r²SCAN predicts that interstitial O in amorphous In-Ga-Zn oxide (In:Ga:Zn = 1:2:1) (at a site where it rests at charge 0 as a peroxide ion, with O bonded to Ga at 1.93 Å, Zn at 1.99 Å, and O bonded to Ga at 1.84 Å, Fermi level at the conduction band minimum, against ½O2) (remark: a learned potential made the glass; not checked against measurements, and a related check on crystals missed; one site in one model) has an energy of formation for charge state 0 of 0.71 eV and an energy of formation for charge state -2 of -1.33 eV.
DD-PBE0 on HSE06 geometries gives Li on Zn's site next to Li on Zn's site in wurtzite ZnO (P63mc) (charge -1, spin 1/2, about C1 symmetry, nucleus: Zn with 4 O at 1.95 to 1.98 Å, 1.98 Å from the atom with the most spin) a ⁶⁷Zn quadrupolar coupling constant C_Q of 11.3 MHz and an integrated spin magnetization in the atom's Voronoi volume of 0.007 electrons.
RPBE ΔSCF on r2SCAN+rVV10 geometries predicts that a surface Mo atom (bonded to 10 Mo, and to 3 C and Co of the adsorbate; 0.5 Å above the adsorbate-free surface's top heavy atom) beside intact adsorbed dicobalt hexacarbonyl tert-butylacetylene on bare Mo(110) (coverage 0.65 per nm²) (remark: its lab check passed, but had no case like this; partly dissociated, with a bond stretched by over 18%) has a Mo 3d5/2 core-level binding energy relative to E_F (calibrated against one experimental peak) of 227.93 eV and a Mo 3d5/2 binding energy shift relative to the substrate peak of 0.03 eV.
optB88-vdW//rev-vdW-DF2 gives CH2C(CH2)NH2 adsorbed on the (010) surface of NiSi with mixed Ni/Si termination (lattice parameters b < a < c) (remark: the same calculation in rev-vdW-DF2 missed its lab check) a formation energy (gas-phase references: CH4, NH3, H2) of 1.54 eV.
r2SCAN+rVV10 gives a single niobium adatom at the B-type step edge, with its triangular microfacet, on palladium (111) (remark: this method missed its lab check on barriers; the adatom is metastable, as it's lower once it enters or rearranges the surface; the slab's magnetism may be an artefact) a terrace hopping barrier, upper terrace of 0.034 eV, an E_a for hopping along the step foot of 0.423 eV, a downhill hopping barrier across the step, from the upper edge of 1.392 eV, an Ehrlich–Schwöbel barrier via hopping (saddle-point energy at the step minus that on the terrace) of 1.358 eV, an interlayer diffusion barrier by the exchange (push-out) mechanism, from the upper step edge of 0.123 eV and an E_ES (exchange), descent saddle relative to terrace saddle of 0.089 eV.
ωB97M-V//r2SCAN+rVV10 predicts that SiMe3Cl adsorbed on fluorinated bixbyite In2O3(111), with 10.1 F per nm² (coverage 0.56 per nm², reacted: split into SiC3H9 (on F) and Cl (on In), 1 Si-Cl bond opened) (remark: not checked against measurements; one of several forms of this termination; other products may be lower) has a reactive adsorption energy from the gas (negative if exothermic) of -1.93 eV.
PBEsol on r2SCAN geometries predicts that vacancy-mediated iron diffusion in RhSi (Pnma, no. 62) (Rh sublattice, paired with V_Rh, lattice parameters b < a < c) has a m_Fe at the TS of 0.42 μB.
binary-encounter-Bethe (BEB) theory on G0W0 levels//ωB97X-D3(BJ) gives gaseous GeCl3 (name: trichlorogermyl radical) (remark: not checked against measurements) a total ionisation cross section σ_ion for 70 eV electrons of 13.3 Å², a total ionisation cross section σ_ion for 100 eV electrons of 12.6 Å², a total ionisation cross section σ_ion for 200 eV electrons of 9.59 Å², a total ionisation cross section σ_ion for 500 eV electrons of 5.42 Å² and a total ionisation cross section σ_ion for 1000 eV electrons of 3.23 Å².
r²SCAN gives an In atom (bonded to 7 O; to 6 O without the defect; 2.40 Å from the defect) at an O vacancy (charge +2; the missing O was bonded to 3 In and 1 Ga; nearest metals In at 2.4 Å, In at 2.4 Å, In at 2.5 Å, Ga at 2.6 Å and Ga at 2.6 Å) in amorphous InGaZnO_x (In/Ga/Zn molar ratio 2/3/1) (remark: such values missed their lab check, which had only other elements; a learned potential made the glass; includes a lasting rearrangement of the glass) an indium-115 quadrupolar coupling C_Q of -99 MHz and an EFG asymmetry parameter η of 0.68.
DD-PBE0 on HSE06 geometries gives the complex formed by aluminum-site gallium and the nitrogen vacancy in w-AlN (charge -2, spin 1/2, about Cs symmetry, nucleus: Al with 3 N at 1.94 to 1.96 Å, 2.71 Å from the atom with the most spin, mean of 2 alike) a ²⁷Al nuclear quadrupole coupling constant (NQCC) of 6.51 MHz and an integrated spin magnetization in the atom's Voronoi volume of 0.178 electrons.
RPBE on r2SCAN+rVV10 geometries predicts that a ferroelectric Pca2_1 Hf0.5Zr0.5O2(001) film sandwiched between Ti-terminated TiN(111) electrodes under short-circuit conditions (ordered-alloy film 8 cation planes thick, rock-salt TiN strained to match it, abrupt single-domain model, polarization from the cubic fluorite reference, top interface with Nb taking the metal sites of the electrode's first plane, P pointing toward the top interface) (remark: not checked against measurements; the reference film became distorted at an interface) has an n-type barrier-height shift at the top interface compared with the unmodified one of 1.34 eV.
HSE06+D3(BJ)//r2SCAN+rVV10 gives Sb_4 supported on non-terminated Ge(100) with a p(2×2) buckled-dimer structure (prior to any reaction with the substrate) (remark: the same calculation in r2SCAN+rVV10 missed its lab check) an energy of the heaped or upright form relative to the flat-lying form of 0.42 eV.
LAK on r2SCAN geometries gives an O atom (bonded to 3 In; to 2 In and 1 Ga without the defect; 3.82 Å from the defect) at interstitial H (charge +1; as a hydroxyl; nearest metals In at 2.5 Å, In at 2.6 Å, In at 2.6 Å, In at 2.8 Å and In at 3.1 Å) in amorphous In-Ga-Zn oxide (In:Ga:Zn = 10:1:1) (remark: such values missed their lab check; a learned potential made the glass; includes a lasting rearrangement of the glass) a ¹⁷O quadrupolar coupling constant C_Q of -4.84 MHz.
r2SCAN ΔSCF on HSE06 geometries gives an O atom (bonded to 2 Si at 1.65 Å with an angle of 116°; bonded to the added Si; 1.6 Å into the amorphous SiO2 from the interface) at Si on C's site (charge 0; 0.2 Å into the amorphous SiO2 from the interface) in a stack of heterostructure of SiO2 on 4H-SiC with (1-100) substrate orientation (remark: atoms' shifts narrowly missed their lab check; one small model of the interface) a XPS binding-energy shift of O 1s from the same atom's defect-free value of -0.29 eV.
TASK predicts that an H interstitial near the Al2SiO5/GaN(0001) interface (in a-Al2SiO5, 2.3 Å from interface 2 with the N face (000-1) of GaN, relaxed with 2 O bond(s) at charge +1 and 1 Al bond(s) at charge -1) (remark: one site in one model; shallow levels aren't counted) has a lowest-energy charge state with the Fermi level at the GaN valence band edge of 1 e and a stable charge state at the CBM of GaN of -1 e.
r2SCAN ΔSCF on HSE06 geometries predicts that an O atom (bonded to 3 Al at 1.75 to 1.84 Å; 1.7 Å from the defect's centre; 2.2 Å into the amorphous Al2O3 from the interface) at an O vacancy (charge +2; 1.7 Å into the amorphous Al2O3 from the interface) in a stack of Al2O3 on the cation-terminated (001) face of In0.5Ga0.5As (remark: atoms' shifts narrowly missed their lab check; one small model of the interface; the alloy is an ordered stand-in) has a XPS binding-energy shift of O 1s from the same atom's defect-free value of 2.88 eV.
r²SCAN predicts that an In atom (neighbours O at 2.12, 2.12, 2.14 and 2.16 Å; H at 1.80 Å; nearest metal Zn at 2.98 Å; 1.8 Å from the defect) at interstitial H (charge -1; as H on metal; nearest metals In at 1.8 Å, In at 2.2 Å, Zn at 2.4 Å, Ga at 3.1 Å and Ga at 3.3 Å) in amorphous InGaZnO4 (a-InGaZnO4) (remark: such values missed their lab check, which had only other elements; a learned potential made the glass; usually not the lowest form at this charge; includes a lasting rearrangement of the glass) has an indium-115 quadrupolar coupling C_Q of 330 MHz and an EFG asymmetry parameter η of 0.53.
HSE06 ΔSCF on r2SCAN+rVV10 geometries gives a surface Al atom (bonded to 5 O, and to Cl of the adsorbate; 1.6 Å below the adsorbate-free surface's top heavy atom) beside reacted SiH2Cl2 (split into ClH2Si (on O) and Cl (on Al)) on (1-102) face of alpha-phase Al2O3, hydroxylated to 4.1 terminally bound and 4.1 bridge-bonded OH per nm² (adsorbed at a surface density of 0.82 × 10¹⁴ per cm²) (remark: its lab check passed, but had no case like this; its calibration, in a metal, may not carry over; other products may be lower) a binding energy E_b of the aluminum 2p3/2 level with respect to the vacuum level of the surface without adsorbates (calibrated to one measured line) of 79.24 eV.
optB88-vdW//rev-vdW-DF2 predicts that molecularly adsorbed 1,3-cyclohexadiene on Ir (100) (1.19 nm² cell, chd: 1,3-cyclohexadiene) (remark: not checked against measurements; at best metastable in rev-vdW-DF2; a forced packing, past saturation) has a mean adsorption energy (per adsorbate, negative for favorable adsorption) at a surface density of 4.2 nm⁻² of -1.31 eV and a mean adsorption energy (per adsorbate, negative for favorable adsorption) at a surface density of 5.0 nm⁻² of -0.52 eV.
HSE06 at r2SCAN's lattice predicts that the complex formed by lanthanum-site strontium and hydrogen at an interstitial site in A-type La2O3 (charge 0, C1 symmetry, local vibrational mode: the 2nd highest of 3, a bend or wag of H across its bond to O) has a harmonic frequency ω of 1116 cm^-1.
r²SCAN predicts that an O atom (bonded to 2 In, 1 Ga and 1 Zn at 1.90 to 2.23 Å) in amorphous InGaZnO_x (In/Ga/Zn molar ratio 3/2/1) (pristine, quenched model 8) (remark: such values missed their lab check; a learned potential made the glass) has a ¹⁷O quadrupolar coupling constant C_Q of 1.81 MHz and an EFG asymmetry parameter η of 0.39.
r²SCAN gives an O atom (bonded to 1 In and 2 Zn; to 2 In and 2 Zn without the defect; 2.23 Å from the defect) at an O vacancy (charge 0; the missing O was bonded to 2 In and 2 Zn; nearest metals Zn at 2.1 Å, Zn at 2.2 Å, In at 2.3 Å, In at 2.6 Å and Zn at 3.3 Å) in amorphous In-Zn-O with In:Zn = 1:2 (remark: not checked against measurements; a learned potential made the glass; with the core hole its sign may differ) an O 1s XPS binding energy shift (initial-state approximation) referenced to the mean of all O sites in the defect-free film of -0.27 eV and a change in the atom's initial-state O 1s binding energy on introducing the defect of -0.08 eV.
PBEsol predicts that the band of the Si-O stretch of OH bonded to Si (the higher in wavenumber of 2 such; one mode per cell) at the reacting site before the step Al-O-H* + Hf(NMe2)4 → Al-O-Hf(NMe2)3* + HNMe2 (earlier: AlMe3 monomer binds at O-H and loses Me as CH4, then H2O replaces the grafted group's Me with OH, releasing CH4 (twice)) on hydroxylated α-cristobalite SiO2(101) (single silanols, 4.9 OH/nm²) (1.6 nm² surface cell) (remark: not checked against measurements) has an infrared intensity I_⊥ (per cell, field perpendicular to the surface plane) of 32 km/mol.
r²SCAN gives RuO2 (P42/mnm) (rutile-type structure, in tension along [001], other stresses relaxed) (remark: past the first instability in r2SCAN) a true stress in tension at 25% strain of 52.7 GPa.
rev-vdW-DF2//r2SCAN+rVV10 predicts that the reaction I* + H* → HI(g) (recombinative desorption) at facing atoms of two dimer rows (Ge-I and Sn-H) on otherwise unpassivated Ge(001)-(2×1) (2.56 nm² supercell) (remark: r2SCAN+rVV10 missed its lab check on barriers; no saddle was found) has an activation barrier of 1.29 eV.
LAK on r2SCAN geometries gives an O atom (bonded to 4 In; 3.62 Å from the defect) at interstitial H (charge -1; as H on metal; nearest metals Zn at 1.8 Å, In at 2.0 Å, In at 3.3 Å, In at 3.3 Å and In at 3.4 Å) in amorphous In-Zn-O with In:Zn = 5:1 (remark: such values missed their lab check; a learned potential made the glass; usually not the lowest form at this charge) a ¹⁷O quadrupolar coupling constant C_Q of 2.86 MHz.
rev-vdW-DF2 predicts that Cl at the coincidence interface of Ru(0001) with two sheets of graphene (one solute atom per 0.82 nm², matched at 13:16 surface cells, rotated by 13.9°, graphene strained by -1% and -1%) (remark: not checked against measurements; an idealized interface, with no sites tried inside the graphene) has an E_seg,min (from a bulk Ru substitutional site, negative if bound) of -2.89 eV.
HSE06 ΔSCF on r2SCAN geometries predicts that an In atom (with a share of the trapped electrons; neighbours O at 2.15, 2.18, 2.18 and 2.22 Å; nearest metal In at 2.90 Å; 1.77 Å from the defect) at an O vacancy holding one H (charge -1; as H on metal; the missing O was bonded to 4 In; nearest metals In at 1.7 Å, In at 1.8 Å, In at 2.2 Å, In at 2.4 Å and Zn at 3.2 Å) in amorphous InGaZnO_x (In/Ga/Zn molar ratio 5/1/3) (remark: not checked against measurements; a learned potential made the glass; it may ionize in a larger cell; metals trap two of the electrons, and in HSE06 such forms are almost never as stable as charge +1; without the cell's charged background, about 0.2 eV higher per unit of positive charge) has an In 3d binding energy relative to the average for indium in the defect-free film of -0.33 eV.
rev-vdW-DF2 gives outward O diffusion at ScSi(010) (Sc-terminated) (axes c < a < b, the most weakly bound atom of an adsorbed layer of 5.2 O atoms/nm² (3 per cell), with the others left on the surface, from its most stable site up to 2.15 Å deep to that on the surface) (remark: not checked against measurements) an overall activation energy (no ZPE) of 0.58 eV, a ZPE(TS) − ZPE(IS) of -0.05 eV and a preexponential factor A at 300 °C of 1.1e+13 s⁻¹.
ωB97M-V/SMD//B3LYP-D4 predicts that the first transition state in the aqueous cleavage of the Si-O bond of Si(OSi(OH)3)F2-OSi(OH)3 (a cluster model of SiO2) by acid hydrolysis with H3O⁺ (3 further explicit waters, etchant at 1 mol/L, associative path; at this point: Si-O forms) has a WBI of the Si–O bond to the leaving group of 0.72, a q_IAO(central Si) of 2.04 e, an IAO atomic charge on the departing O atom of -1.01 e and a WBI of the forming Si–O bond of 0.21.
r2SCAN+rVV10 gives the band of the skeletal bend at CH bonded to two C and Hf (mixed with the antisymmetric Hf-C stretch of CH bonded to two C and Hf; skeletal bend at C bonded to three C and Hf; the 3rd highest in wavenumber of 3 such; one mode per cell) at the reacting site after the step Si-H* + Hf(MeCp)2Me(OMe) → Si-Hf(MeCp)2(OMe)* + CH4 on H-saturated Si(100)-2×1 (two H per dimer, one on each Si) (1.2 nm² surface cell) (remark: the product may have lower forms) a participation of the named motion in the band of 33 %.
HSE06-D3(BJ) on r2SCAN+rVV10 geometries predicts that a bilayer of ZrSSe (S-Zr-Se from the bottom) on SnS2 in AbC BaC stacking (site order bottom to top, uppercase = anion, coherently strained layers) (remark: not checked against measurements) has a potential step (top vacuum minus bottom vacuum) of -32.2 mV.